Simulation summary

Calculations on KAg3ZrSe4 (P-43m) with WC yield an energy of formation of -0.70 eV/atom. With DFT-r2SCAN, we obtain for $\mathrm{C_{Si}}^{×}$ (next to 1 C) in orthorhombic C1 Ge2 Si3 (C222$_{1}$) (24-atom host supercell) (remark: doubtful: the result may have an error that comes from the set-up or the analysis) a mean outward shift of the defect site's first shell of neighbours of -0.282 Å. With DFT-r2SCAN, we obtain for $\mathrm{Cl_{Te}}$ (site 4 of 5) in monoclinic Hg3 Te5 Zn2 (Cm) (1/15 substitution) (remark: doubtful) a substitution energy of 0.30 eV. Calculations on InAl2Ga2BP6 (Cm) with r2SCAN-L yield a mean electron mass of 0.23 m_e. Calculations on Cu5AgAl9 (C2) with EAM (force field) yield a shear modulus (Hill average) of 34.11 GPa, a Young's modulus (Hill average) of 92.35 GPa, a highest zone-centre vibration of the computed cell of 292.3 cm⁻¹, an energy of mixing from Ag2Al3 and Cu2Al3 in the Immm structure of 2.879 meV/atom, a Poisson's ratio (Hill average) of 0.354 and a longitudinal speed of sound in a polycrystal of 5.574 km/s. Calculations on $\mathrm{V_{In}}^{×}$ (next to 1 Ga and 3 Se) in triclinic Ga2 In1 Se2 Te1 (P1) (36-atom host supercell) with r2SCAN+D3(BJ) yield a calculated widest gap near the Fermi level of 0.772 eV and a calculated gap between filled and empty levels of 0.000 eV. With DFT-r2SCAN, we obtain for the hexagonal In1 Pd2 Sr1(10$\bar{1}$0) surface (P6$_{3}$/mmc) (11.9 Å slab) a density of states within about 0.2 eV of the Fermi level of 0.464 states/eV per atom. Calculations on the monoclinic Ga2 S1 Se1 Te1(010) surface (Cm) (5.8 Å slab) with DFT-HSE06 yield a calculated band gap of 2.62 eV. With DFT-r2SCAN, we obtain for the cubic Mn1 Mo1 Nb1 Ta1(110) surface (F$\bar{4}$3m) (6.6 Å slab) a density of states within about 0.2 eV of the Fermi level of 0.797 states/eV per atom, a spin polarisation near the Fermi level of -15.43 % and a largest spin moment on one atom of 3.599 μB. Calculations on the tetragonal Mo4 Zr1(100) surface (I4/m) (10.7 Å slab) with SG4 (remark: doubtful: it includes the strain energy of another functional's geometry) yield a surface energy of 2.86 J/m2. With DFT-HSE06, we obtain for $\mathrm{V_{Te}}^{×}$ (next to 2 Cd and 2 Hg) in orthorhombic Cd1 Hg2 Se1 Te2 (Imm2) (30-atom host supercell) a calculated widest gap near the Fermi level of 0.900 eV and a calculated gap between filled and empty levels of 0.900 eV. Calculations on Si5Ge4Sn (C2) with DFT-r2SCAN yield a lattice constant a of 12.57 Å, a lattice constant b of 5.641 Å, a lattice constant c of 8.908 Å and a β of the conventional cell of 134.9 °. With rev-vdW-DF2, we obtain for trigonal Au4 In3 Sn3 (P3m1) a density of states within about 0.4 eV of the Fermi level of 0.342 states/eV per atom. Calculations on YAlO$_{3}$ perovskite with r2SCANh yield a calculated widest gap near the Fermi level of 7.243 eV and a calculated gap between filled and empty levels of 7.243 eV. Calculations on a (100) thin film of Sc2 Se1 (~7 Å thick, outermost Sc replaced by Ag) with DFT-PBEsol yield a density of states within about 0.2 eV of the Fermi level of 0.641 states/eV per atom. Calculations on $\mathrm{Sn_{Ge}}^{×}$ (next to 1 Si and 3 Sn) in trigonal Ge1 Si2 Sn1 (P3m1) (36-atom simulation cell, with respect to the elemental phases) with DFT (LDA) (remark: doubtful: it includes the strain energy of another functional's geometry) yield a defect formation energy of 0.42 eV.